Calculations on the band of the bend of CH bonded to two C and Hf (the 2nd highest in wavenumber of 6 such; 2 modes per cell) at the reacting site after the step O-H* + HfCp2Cl2 → O-Hf(C5H5)2Cl* + HCl on α-cristobalite SiO2(101) with 4.9 single silanols per nm² (1.6 nm² cell) with rev-vdW-DF2 (remark: such values missed their lab check in r2SCAN+rVV10; the product may have lower forms) yield an intensity-weighted mean harmonic frequency of 1247 cm-1.